Relaxed structures from a DFT study of C on Si's site next to Ti on Si's site in SiC (P63mc)

They can include metastable forms and reference structures, such as a clean host or a free molecule. Learned potentials proposed many of the starting structures, and made any amorphous part.

A periodic cell (C201Si198Ti), relaxed in r2SCAN:
400
Lattice="15.3893 0 0 -7.6947 13.3275 0 0 0 20.1545" pbc="T T T"
Si 0 0 0
Si 3.078 0.001 0
Si 9.233 0.002 -0.002
Si 12.31 0.001 0.001
Si 1.54 2.666 -0.001
Si 10.771 2.666 -0.002
Si 13.849 2.665 0
Si 0 5.331 0
Si 3.079 5.331 -0.002
Si 6.155 5.331 -0.002
Si 9.233 5.33 -0.002
Si 12.31 5.33 -0.001
Si -4.618 7.996 -0.001
Si -1.539 7.997 -0.001
Si 1.539 7.997 0
Si 4.617 7.996 0
Si 7.694 7.995 0.001
Si -6.156 10.662 0.001
Si -3.078 10.663 -0.001
Si 3.077 10.663 0
Si 6.155 10.662 0.001
C 0 0 1.89
C 3.079 0 1.891
C 6.155 0 1.887
C 9.233 0.002 1.89
C 12.31 0.002 1.893
C 1.54 2.666 1.89
C 4.617 2.666 1.888
C 7.695 2.665 1.889
C 10.771 2.666 1.89
C 13.849 2.665 1.892
C 0 5.331 1.889
C 3.078 5.331 1.889
C 6.155 5.331 1.889
C 9.233 5.33 1.89
C 12.31 5.33 1.89
C -1.539 7.997 1.889
C 1.539 7.997 1.89
C 4.617 7.996 1.891
C 7.694 7.995 1.892
C 10.771 7.996 1.89
C -6.156 10.662 1.891
C -3.078 10.663 1.89
C 0 10.664 1.889
C 3.077 10.663 1.891
C 6.155 10.662 1.891
Si 0.001 1.777 2.519
Si 3.079 1.778 2.522
Si 6.154 1.776 2.517
Si 9.235 1.778 2.522
Si 12.308 1.78 2.526
Si -1.539 4.443 2.52
Si 1.539 4.443 2.52
Si 4.617 4.442 2.521
Si 7.693 4.444 2.519
Si 10.771 4.441 2.524
Si -3.078 7.109 2.519
Si 0 7.108 2.52
Si 3.077 7.108 2.52
Si 6.155 7.106 2.523
Si 9.233 7.106 2.522
Si -4.617 9.773 2.521
Si -1.539 9.774 2.519
Si 1.538 9.774 2.52
Si 4.616 9.774 2.522
Si 7.694 9.773 2.521
Si -6.155 12.439 2.521
Si -3.077 12.44 2.522
Si -0.001 12.441 2.52
Si 3.075 12.44 2.523
Si 6.155 12.439 2.52
C 0.002 1.776 4.415
C 3.081 1.778 4.42
C 6.153 1.776 4.412
C 9.234 1.78 4.421
C 12.305 1.781 4.428
C -1.539 4.443 4.415
C 1.539 4.442 4.416
C 4.617 4.441 4.419
C 7.693 4.443 4.414
C 10.771 4.442 4.425
C -3.078 7.11 4.413
C 0 7.108 4.415
C 3.077 7.108 4.417
C 6.155 7.104 4.422
C 9.233 7.105 4.421
C -4.616 9.772 4.418
C -1.539 9.774 4.415
C 1.538 9.775 4.416
C 4.615 9.774 4.419
C 7.694 9.772 4.417
C -6.154 12.438 4.417
C -3.075 12.44 4.421
C -0.002 12.441 4.417
C 3.073 12.442 4.422
C 6.156 12.439 4.415
Si 0.001 -0.001 5.039
Si 3.079 0 5.041
Si 6.158 0.004 5.047
Si 9.226 0.004 5.046
Si 12.312 -0.001 5.039
Si -1.536 2.666 5.038
Si 1.541 2.665 5.04
Si 4.621 2.666 5.047
Si 7.689 2.665 5.027
Si -3.077 5.335 5.036
Si 0 5.331 5.039
Si 3.078 5.331 5.04
Si 6.155 5.325 5.049
Si 9.229 5.327 5.047
Si -4.617 7.994 5.041
Si -1.539 7.998 5.038
Si 1.538 7.997 5.039
Si 4.616 7.995 5.042
Si 7.694 7.995 5.041
Si -6.155 10.661 5.04
Si -3.077 10.662 5.041
Si -0.001 10.663 5.039
Si 3.075 10.664 5.043
Si 6.156 10.661 5.039
Si 10.765 2.671 5.063
C 3.079 -0.001 6.93
C 6.161 0.009 6.944
C 9.218 0.009 6.94
C -1.531 2.664 6.923
C 1.545 2.665 6.929
C 4.625 2.666 6.942
C 7.681 2.663 6.9
C -3.076 5.338 6.92
C 0.001 5.332 6.929
C 3.079 5.33 6.928
C 6.157 5.318 6.946
C 9.225 5.322 6.941
C -1.538 7.999 6.926
C 1.538 7.998 6.929
C 4.616 7.993 6.933
C 7.693 7.995 6.93
C 10.772 7.991 6.932
C -6.155 10.66 6.929
C -3.076 10.663 6.932
C -0.002 10.665 6.927
C 3.074 10.666 6.934
C 6.156 10.661 6.928
C -7.693 13.326 6.928
C 4.622 13.325 6.924
C 10.759 2.673 6.986
Si 1.541 0.888 7.56
Si 4.615 0.888 7.566
Si 7.688 0.928 7.588
Si 10.773 0.865 7.557
Si 13.854 0.888 7.558
Si 6.178 3.533 7.591
Si 9.164 3.546 7.589
Si 0.008 3.554 7.56
Si 3.086 3.554 7.561
Si 12.335 3.57 7.555
Si -1.537 6.225 7.559
Si 1.541 6.22 7.559
Si 4.619 6.212 7.562
Si 7.69 6.221 7.567
Si 10.767 6.208 7.559
Si -3.078 8.884 7.56
Si 0 8.889 7.558
Si 3.076 8.886 7.56
Si 6.155 8.884 7.56
Si 9.233 8.882 7.56
Si -4.616 11.549 7.56
Si 4.619 11.548 7.561
Si 7.696 11.549 7.559
Si -1.536 11.558 7.561
Si 1.53 11.558 7.562
C 10.78 0.769 9.425
C 12.418 3.614 9.417
C 1.543 0.887 9.455
C 4.608 0.885 9.459
C 13.856 0.887 9.453
C 7.681 1.088 9.518
C 6.287 3.455 9.523
C 8.927 3.498 9.495
C 0.033 3.554 9.456
C 3.113 3.554 9.455
C -1.528 6.239 9.455
C 1.546 6.221 9.454
C 4.631 6.194 9.455
C 7.681 6.236 9.46
C 10.752 6.176 9.454
C -3.08 8.883 9.456
C 0.001 8.893 9.454
C 3.078 8.887 9.455
C 6.156 8.882 9.455
C 9.233 8.88 9.455
C -4.617 11.549 9.455
C 4.628 11.535 9.456
C 7.698 11.547 9.455
C -1.527 11.58 9.456
C 1.512 11.572 9.456
Ti 10.727 2.674 9.997
Si 6.163 0.048 10.085
Si 9.204 0.038 10.087
Si -1.512 2.667 10.078
Si 1.565 2.663 10.079
Si 4.651 2.651 10.088
C 7.649 2.68 10.074
Si -3.063 5.343 10.079
Si 0.007 5.334 10.077
Si 3.085 5.328 10.078
Si 6.18 5.296 10.085
Si 9.176 5.301 10.089
Si -1.534 8.006 10.079
Si 1.539 7.999 10.077
Si 4.622 7.987 10.077
Si 7.691 8 10.082
Si 10.764 7.98 10.078
Si -6.153 10.658 10.078
Si -3.074 10.672 10.078
Si -0.006 10.669 10.08
Si 3.072 10.674 10.077
Si 6.16 10.654 10.08
Si -7.689 13.325 10.078
Si -4.618 13.324 10.08
Si 4.633 13.308 10.082
C 7.68 2.67 11.76
C 6.152 0 11.966
C 9.231 0 11.966
C -1.532 2.665 11.967
C 1.544 2.664 11.968
C 4.611 2.664 11.968
C 10.778 2.668 12.02
C -3.074 5.335 11.967
C 0.002 5.332 11.966
C 3.078 5.331 11.966
C 6.152 5.333 11.966
C 9.23 5.334 11.968
C -1.538 8 11.968
C 1.539 7.998 11.967
C 4.616 7.996 11.965
C 7.694 7.998 11.969
C 10.772 7.992 11.966
C -6.155 10.66 11.967
C -3.077 10.663 11.966
C -0.002 10.664 11.968
C 3.076 10.666 11.965
C 6.158 10.66 11.968
C -7.693 13.326 11.967
C -4.618 13.325 11.968
C 4.621 13.324 11.968
Si 6.166 1.786 12.547
Si 9.212 1.79 12.54
Si 7.69 4.425 12.547
Si 0.005 1.776 12.597
Si 3.079 1.774 12.599
Si 12.317 1.775 12.596
Si -1.537 4.443 12.597
Si 1.54 4.442 12.597
Si 4.615 4.442 12.594
Si 10.774 4.448 12.596
Si -3.076 7.11 12.599
Si 0 7.109 12.598
Si 3.077 7.108 12.596
Si 6.156 7.108 12.596
Si 9.23 7.108 12.597
Si -4.616 9.772 12.595
Si -1.539 9.775 12.599
Si 1.538 9.776 12.596
Si 4.616 9.774 12.594
Si 7.695 9.773 12.6
Si -6.155 12.437 12.598
Si -3.079 12.44 12.596
Si -0.003 12.44 12.594
Si 3.078 12.443 12.594
Si 6.158 12.437 12.6
C 0.002 1.776 14.493
C 3.079 1.776 14.493
C 6.167 1.785 14.46
C 9.214 1.785 14.459
C 12.316 1.774 14.494
C -1.539 4.442 14.493
C 1.539 4.442 14.493
C 4.614 4.443 14.487
C 7.693 4.427 14.46
C 10.774 4.451 14.492
C -3.077 7.11 14.493
C 0 7.109 14.493
C 3.077 7.109 14.492
C 6.156 7.107 14.49
C 9.232 7.108 14.492
C -4.617 9.773 14.491
C -1.539 9.774 14.494
C 1.539 9.775 14.492
C 4.616 9.774 14.491
C 7.695 9.773 14.495
C -6.155 12.438 14.494
C -3.078 12.44 14.491
C -0.001 12.438 14.487
C 3.077 12.443 14.49
C 6.157 12.438 14.494
Si 0.001 0 15.117
Si 3.078 0 15.116
Si 6.158 0.006 15.102
Si 9.229 0.007 15.1
Si 12.312 0 15.116
Si -1.538 2.665 15.116
Si 1.54 2.665 15.116
Si 4.622 2.666 15.102
Si 7.692 2.666 15.105
Si 10.767 2.667 15.094
Si -3.077 5.333 15.116
Si 0 5.331 15.116
Si 3.077 5.331 15.114
Si 6.158 5.326 15.101
Si 9.23 5.327 15.103
Si -4.618 7.996 15.115
Si -1.539 7.998 15.116
Si 1.539 7.997 15.115
Si 4.617 7.996 15.114
Si 7.694 7.996 15.115
Si -6.155 10.661 15.116
Si -3.078 10.663 15.115
Si 0 10.663 15.114
Si 3.077 10.665 15.114
Si 6.155 10.662 15.116
C 0 0 17.006
C 3.078 0 17.005
C 6.156 0.004 16.995
C 9.233 0.005 16.995
C 12.311 0 17.005
C -1.539 2.666 17.006
C 1.539 2.665 17.005
C 4.62 2.664 16.996
C 7.694 2.666 16.997
C 10.769 2.664 16.992
C -3.078 5.331 17.005
C 0 5.331 17.006
C 3.078 5.331 17.003
C 6.158 5.329 16.995
C 9.229 5.329 16.996
C -4.618 7.996 17.005
C -1.539 7.997 17.006
C 1.539 7.997 17.005
C 4.617 7.997 17.004
C 7.694 7.996 17.005
C -6.156 10.662 17.006
C -3.079 10.663 17.004
C 0 10.664 17.003
C 3.078 10.663 17.004
C 6.155 10.662 17.006
Si 1.539 0.888 17.636
Si 4.617 0.889 17.631
Si 7.694 0.891 17.629
Si 10.771 0.89 17.63
Si 13.85 0.889 17.636
Si 0 3.554 17.636
Si 3.08 3.553 17.631
Si 6.156 3.554 17.63
Si 9.232 3.553 17.628
Si 12.309 3.553 17.63
Si -1.539 6.22 17.636
Si 1.539 6.22 17.635
Si 4.618 6.219 17.631
Si 7.694 6.218 17.632
Si 10.77 6.218 17.631
Si -3.078 8.885 17.635
Si 0 8.886 17.635
Si 3.078 8.886 17.635
Si 6.155 8.885 17.636
Si 9.233 8.885 17.636
Si -4.617 11.551 17.636
Si -1.539 11.553 17.631
Si 1.539 11.554 17.631
Si 4.616 11.551 17.636
Si 7.694 11.55 17.636
C 1.539 0.888 19.532
C 4.617 0.889 19.528
C 7.694 0.889 19.527
C 10.772 0.89 19.529
C 13.85 0.888 19.532
C 0 3.554 19.533
C 3.079 3.554 19.528
C 6.156 3.554 19.528
C 9.233 3.554 19.527
C 12.31 3.553 19.528
C -1.54 6.219 19.532
C 1.539 6.22 19.531
C 4.618 6.219 19.528
C 7.694 6.219 19.529
C 10.771 6.219 19.529
C -3.079 8.885 19.532
C 0 8.886 19.531
C 3.078 8.886 19.532
C 6.156 8.885 19.532
C 9.233 8.885 19.532
C -4.617 11.551 19.532
C -1.54 11.552 19.528
C 1.539 11.553 19.529
C 4.616 11.551 19.533
C 7.694 11.55 19.532
Si 6.155 0.001 20.152
Si 4.617 2.666 20.152
Si 7.695 2.666 20.152
Si 0 10.664 20.152

A periodic cell (C201Si198Ti, charge -1, net moment 1 μB), relaxed in r2SCAN:
400
Lattice="15.3893 0 0 -7.6947 13.3275 0 0 0 20.1545" pbc="T T T"
Si 0 0 0
Si 3.078 0.001 0
Si 9.233 0.002 -0.001
Si 12.31 0.002 0.001
Si 1.54 2.666 0
Si 4.617 2.666 -0.002
Si 7.695 2.666 -0.002
Si 10.771 2.666 0
Si 13.848 2.665 0.001
Si 0 5.331 0.001
Si 3.079 5.331 -0.001
Si 6.155 5.33 0
Si 9.233 5.33 0
Si 12.309 5.33 0
Si -1.539 7.997 0
Si 1.539 7.997 0
Si 4.617 7.996 0
Si 7.694 7.995 0.002
Si 10.771 7.995 0.001
Si -6.156 10.661 0.001
Si -3.078 10.663 0
Si 3.077 10.664 0
Si 6.155 10.662 0.001
C 0.001 -0.001 1.888
C 3.079 0 1.89
C 6.155 -0.001 1.886
C 9.232 0.001 1.889
C 12.31 0.001 1.893
C 1.54 2.665 1.889
C 4.617 2.665 1.887
C 7.695 2.665 1.889
C 10.772 2.665 1.89
C 13.849 2.664 1.892
C 0 5.331 1.89
C 3.078 5.33 1.89
C 6.155 5.33 1.889
C 9.234 5.329 1.891
C 12.309 5.329 1.891
C -1.539 7.996 1.889
C 1.539 7.996 1.89
C 4.617 7.995 1.891
C 7.694 7.994 1.892
C 10.771 7.995 1.89
C -6.156 10.66 1.89
C -3.078 10.662 1.89
C 0 10.662 1.888
C 3.077 10.663 1.89
C 6.155 10.66 1.89
Si 0 1.776 2.521
Si 3.079 1.777 2.523
Si 6.154 1.776 2.519
Si 9.235 1.778 2.526
Si 12.307 1.779 2.529
Si -1.539 4.442 2.523
Si 1.539 4.442 2.522
Si 4.617 4.441 2.523
Si 7.694 4.442 2.523
Si 10.771 4.439 2.529
Si -3.079 7.107 2.521
Si 0 7.107 2.521
Si 3.078 7.107 2.522
Si 6.155 7.105 2.526
Si 9.234 7.104 2.526
Si -4.617 9.771 2.523
Si -1.539 9.773 2.52
Si 1.538 9.774 2.521
Si 4.616 9.773 2.523
Si 7.695 9.771 2.522
Si -6.155 12.438 2.521
Si -3.077 12.439 2.523
Si -0.002 12.44 2.52
Si 3.075 12.44 2.524
Si 6.156 12.438 2.52
C 0.003 1.775 4.413
C 3.081 1.776 4.419
C 6.153 1.774 4.411
C 9.234 1.778 4.421
C 12.306 1.78 4.428
C -1.539 4.442 4.415
C 1.539 4.441 4.416
C 4.617 4.44 4.42
C 7.693 4.441 4.415
C 10.77 4.437 4.428
C -3.078 7.108 4.414
C 0 7.107 4.416
C 3.077 7.107 4.417
C 6.155 7.102 4.423
C 9.233 7.101 4.422
C -4.616 9.77 4.418
C -1.539 9.773 4.414
C 1.538 9.774 4.416
C 4.615 9.772 4.419
C 7.695 9.769 4.417
C -6.154 12.436 4.416
C -3.076 12.438 4.42
C -0.004 12.439 4.413
C 3.073 12.441 4.42
C 6.158 12.436 4.412
Si 6.158 0.003 5.049
Si 9.223 0.002 5.046
Si -1.536 2.664 5.042
Si 1.541 2.663 5.042
Si 4.622 2.664 5.049
Si 7.69 2.664 5.034
Si -3.079 5.332 5.042
Si -0.001 5.329 5.043
Si 3.078 5.329 5.042
Si -1.54 7.996 5.04
Si 1.538 7.996 5.041
Si 4.616 7.994 5.045
Si 7.695 7.992 5.045
Si 10.772 7.991 5.046
Si -6.155 10.659 5.042
Si -3.077 10.661 5.043
Si -0.002 10.663 5.04
Si 3.076 10.664 5.045
Si 6.157 10.66 5.041
Si -7.693 13.325 5.04
Si -4.615 13.326 5.042
Si 4.619 13.325 5.039
Si 10.765 2.666 5.078
Si 6.157 5.322 5.054
Si 9.23 5.322 5.057
C 6.16 0.008 6.942
C 9.211 0.003 6.93
C -1.53 2.662 6.921
C 1.546 2.664 6.929
C 4.625 2.665 6.941
C 7.682 2.662 6.901
C -3.078 5.337 6.92
C 0.001 5.33 6.931
C 3.079 5.329 6.929
C 6.157 5.316 6.948
C 9.225 5.317 6.946
C -1.538 7.998 6.927
C 1.538 7.997 6.929
C 4.617 7.992 6.933
C 7.694 7.992 6.931
C 10.772 7.987 6.935
C -6.154 10.657 6.929
C -3.076 10.661 6.932
C -0.003 10.662 6.926
C 3.074 10.665 6.933
C 6.158 10.657 6.927
C -7.691 13.325 6.927
C -4.616 13.325 6.929
C 4.628 13.318 6.916
C 10.761 2.66 6.991
Si 10.772 0.849 7.558
Si 1.541 0.887 7.56
Si 4.615 0.887 7.566
Si 7.689 0.929 7.59
Si 13.851 0.888 7.558
Si 6.181 3.53 7.595
Si 9.171 3.542 7.624
Si 0.007 3.551 7.563
Si 3.087 3.552 7.562
Si 12.333 3.569 7.573
Si -1.54 6.222 7.563
Si 1.54 6.219 7.561
Si 4.62 6.21 7.564
Si 7.693 6.216 7.573
Si 10.766 6.197 7.566
Si -3.079 8.881 7.562
Si -0.002 8.888 7.559
Si 3.077 8.886 7.561
Si 6.158 8.882 7.562
Si 9.234 8.879 7.562
Si -4.616 11.548 7.56
Si 4.621 11.548 7.562
Si 7.696 11.548 7.56
Si -1.536 11.558 7.562
Si 1.528 11.559 7.563
C 10.781 0.736 9.39
C 12.467 3.63 9.41
C 1.544 0.886 9.455
C 4.606 0.884 9.459
C 13.858 0.885 9.453
C 7.675 1.084 9.517
C 6.27 3.454 9.525
C 8.888 3.497 9.496
C 0.046 3.553 9.457
C 3.112 3.553 9.455
C -1.523 6.248 9.457
C 1.547 6.223 9.455
C 4.631 6.195 9.456
C 7.681 6.239 9.462
C 10.752 6.176 9.457
C -3.079 8.883 9.457
C 0.002 8.896 9.454
C 3.078 8.888 9.455
C 6.157 8.882 9.455
C 9.234 8.88 9.457
C -4.617 11.548 9.455
C 4.633 11.53 9.455
C 7.699 11.546 9.455
C -1.529 11.579 9.455
C 1.509 11.569 9.455
Ti 10.728 2.694 9.958
Si 0.002 -0.001 10.076
Si 6.166 0.049 10.082
Si 9.215 0.046 10.074
Si -1.504 2.67 10.076
Si 1.567 2.664 10.078
Si 4.647 2.652 10.087
C 7.631 2.681 10.072
Si -3.058 5.335 10.071
Si 0.007 5.333 10.075
Si 3.086 5.327 10.077
Si 6.181 5.294 10.082
Si 9.176 5.276 10.078
Si -1.532 8.008 10.079
Si 1.54 8.001 10.076
Si 4.623 7.988 10.076
Si 7.691 7.998 10.081
Si 10.765 7.976 10.077
Si -6.153 10.656 10.077
Si -3.074 10.671 10.076
Si -0.004 10.671 10.078
Si 3.072 10.678 10.073
Si 6.16 10.654 10.078
Si -4.618 13.324 10.079
Si 4.62 13.313 10.071
C 7.674 2.67 11.764
C 0.002 -0.001 11.967
C 6.152 0.001 11.966
C 9.233 0.007 11.96
C 12.313 0.003 11.964
C -1.529 2.666 11.97
C 1.545 2.664 11.969
C 4.609 2.663 11.97
C 10.778 2.685 12.034
C -3.073 5.338 11.967
C 0.002 5.333 11.967
C 3.078 5.332 11.966
C 6.151 5.334 11.966
C 9.228 5.336 11.967
C -1.537 8.003 11.97
C 1.539 8 11.966
C 4.616 7.998 11.965
C 7.693 8.001 11.97
C 10.772 7.994 11.967
C -6.155 10.661 11.968
C -3.077 10.664 11.966
C -0.002 10.667 11.967
C 3.076 10.669 11.964
C 6.157 10.663 11.968
C -4.619 13.326 11.968
Si 6.168 1.789 12.546
Si 9.223 1.803 12.529
Si 7.692 4.425 12.543
Si 0.002 1.778 12.596
Si 3.079 1.775 12.598
Si 12.304 1.787 12.587
Si -1.54 4.443 12.594
Si 1.539 4.442 12.595
Si 4.616 4.442 12.591
Si 10.772 4.447 12.596
Si -3.076 7.108 12.595
Si 0 7.11 12.595
Si 3.078 7.11 12.594
Si 6.156 7.108 12.593
Si 9.23 7.105 12.593
Si -4.616 9.771 12.593
Si -1.538 9.778 12.597
Si 1.538 9.779 12.593
Si 4.615 9.778 12.591
Si 7.694 9.775 12.598
Si -6.157 12.438 12.596
Si -3.078 12.441 12.594
Si 0.002 12.447 12.588
Si 6.153 12.443 12.594
Si 3.077 12.451 12.587
C 0.003 1.777 14.494
C 3.079 1.776 14.494
C 6.165 1.785 14.461
C 9.213 1.786 14.459
C 12.318 1.776 14.495
C -1.539 4.444 14.494
C 1.539 4.443 14.493
C 4.614 4.444 14.488
C 7.694 4.43 14.461
C 10.774 4.46 14.499
C -3.076 7.113 14.494
C 0 7.11 14.493
C 3.077 7.11 14.491
C 6.156 7.108 14.49
C 9.231 7.111 14.491
C -4.617 9.775 14.491
C -1.539 9.776 14.494
C 1.539 9.776 14.491
C 4.616 9.776 14.49
C 7.694 9.775 14.495
C -6.156 12.439 14.494
C -3.078 12.441 14.491
C -0.001 12.44 14.486
C 3.077 12.445 14.487
C 6.156 12.44 14.493
Si 0 0.001 15.114
Si 3.078 0 15.114
Si 6.159 0.007 15.099
Si 9.229 0.012 15.097
Si 12.311 0.005 15.112
Si -1.539 2.665 15.113
Si 1.54 2.665 15.115
Si 4.622 2.666 15.101
Si 7.694 2.666 15.102
Si 10.767 2.67 15.087
Si -3.078 5.335 15.116
Si -0.001 5.331 15.114
Si 3.078 5.332 15.112
Si 6.159 5.326 15.1
Si 9.231 5.329 15.102
Si -4.618 7.997 15.113
Si -1.539 7.999 15.114
Si 1.539 7.999 15.113
Si 4.617 7.998 15.112
Si 7.694 7.997 15.113
Si -6.156 10.662 15.115
Si -3.078 10.664 15.113
Si 0 10.666 15.111
Si 3.077 10.668 15.111
Si 6.155 10.664 15.113
C 0 0 17.006
C 3.078 0 17.005
C 6.156 0.005 16.995
C 9.233 0.005 16.994
C 12.311 0.001 17.005
C -1.538 2.667 17.006
C 1.539 2.666 17.006
C 4.62 2.665 16.996
C 7.693 2.667 16.997
C 10.769 2.666 16.991
C -3.077 5.333 17.007
C 0 5.332 17.006
C 3.078 5.332 17.003
C 6.158 5.33 16.996
C 9.228 5.331 16.999
C -4.618 7.997 17.005
C -1.539 7.998 17.006
C 1.539 7.998 17.004
C 4.617 7.998 17.003
C 7.694 7.997 17.005
C -6.156 10.662 17.006
C -3.079 10.663 17.004
C 0 10.665 17.003
C 3.078 10.665 17.003
C 6.155 10.663 17.005
Si 1.539 0.889 17.635
Si 4.618 0.89 17.63
Si 7.695 0.892 17.628
Si 10.771 0.892 17.628
Si 13.849 0.89 17.635
Si -0.001 3.555 17.636
Si 3.08 3.554 17.631
Si 6.157 3.554 17.629
Si 9.233 3.554 17.627
Si 12.308 3.553 17.629
Si -1.539 6.22 17.636
Si 1.539 6.22 17.634
Si 4.619 6.219 17.63
Si 7.694 6.219 17.632
Si 10.77 6.218 17.631
Si -3.079 8.886 17.635
Si 0 8.887 17.634
Si 3.078 8.887 17.634
Si 6.155 8.886 17.635
Si 9.233 8.885 17.635
Si -4.617 11.551 17.635
Si -1.539 11.554 17.63
Si 1.539 11.556 17.629
Si 4.616 11.553 17.635
Si 7.694 11.551 17.635
C 1.539 0.889 19.531
C 4.617 0.889 19.528
C 7.694 0.889 19.527
C 10.772 0.89 19.528
C 13.85 0.888 19.532
C 0 3.554 19.533
C 3.079 3.554 19.528
C 6.156 3.554 19.528
C 9.233 3.554 19.527
C 12.31 3.553 19.529
C -1.539 6.219 19.533
C 1.539 6.22 19.531
C 4.618 6.22 19.529
C 7.694 6.219 19.531
C 10.771 6.219 19.53
C -3.079 8.885 19.532
C 0 8.886 19.53
C 3.078 8.886 19.531
C 6.156 8.885 19.532
C 9.233 8.884 19.532
C -4.617 11.551 19.532
C -1.54 11.552 19.527
C 1.539 11.553 19.528
C 4.617 11.551 19.532
C 7.694 11.55 19.532
Si 6.156 0.001 20.151
Si 0 10.664 20.152
